Calculated properties

compound  space group  case  functional  average electron effective mass [m_0]
W3MoS8  Cm, No. 8  atomically thin sheet, 1-layer slab  PBE+D3(BJ)  0.42